Calculated properties

At the WC level, the hexagonal Zr₄GeC₂S (112̄0) surface in P6̄m2, No. 187 (5.0 Å slab) shows a vacuum work function of 2.92 eV. According to MS0, the monoclinic Zr₂Ti₂N₃ (001) surface in C2/m, No. 12 (15.3 Å slab) has a vacuum work function of 3.51 eV. According to PBEsol, the (11-20) surface of Hf2S in P63/mmc (8.4 Å film) has a vacuum work function of 3.50 eV. According to HSE06, the cubic PtZnIn (110) surface in F4̄3m, No. 216 (10.9 Å slab) has a vacuum work function of 4.27 eV.